First-principles data

We ran PBEsol on HSE06 geometries on substitutional molybdenum on the silicon site (Mo_Si) in 3C-SiC (3C polytype, charge 0, spin 1, about Td symmetry, nucleus: Mo with 4 C at 2.03 Å, part of the defect and with the most spin) and found that its N↑ − N↓ in the atom's Voronoi cell is 1.378 electrons.
We ran PW6B95-D3(BJ)//ωB97X-D3(BJ) on the reactant complex of the gas-phase protolysis Sc(NH2)Br2 + NH3 → Sc(NH2)2Br + HBr (singlet) (remark: not checked against measurements) and found that its enthalpy change from the free reactants at 298 K is -130.9 kJ/mol.
When an In atom (with a share of the trapped electrons; neighbours O at 2.16, 2.19, 2.24, 2.28 and 2.30 Å; nearest metal In at 3.06 Å; 2.09 Å from the defect) at an O vacancy with one H 2.8 Å away (charge -1; as H on metal; the missing O was bonded to 4 In; the metals nearest to the vacant site are In at 1.8 Å, In at 2.1 Å, In at 2.1 Å, In at 2.6 Å and In at 3.7 Å) in In₂O₃ in the amorphous state is calculated with DFT-r2SCAN (remark: a learned potential made the glass; it may ionize in a larger cell; metals trap two of the electrons, and in HSE06 such forms are almost never as stable as charge +1), the excess s-electron population in the atomic sphere over that of the same atom in the absence of the defect is 0.05.
We ran DFT-r2SCAN on diffusion of the interstitial C along the coincidence interface of RhAl(110) with O-terminated α-quartz SiO2(0001) (matched at 10:6 surface cells, rotated by 0°, SiO2 strained by 0.9% and -1.1%) (remark: this method missed its lab check; an idealized interface; metastable, as the host can rebuild around the defect) and found that its energy barrier to migration along [001] is 2.50 eV, its energy barrier to migration along [1-10] is 2.50 eV, its excess migration barrier over bulk for the easiest direction is 1.93 eV and its migration barrier in the easiest direction minus the bulk's, plus the segregation energy is -2.17 eV.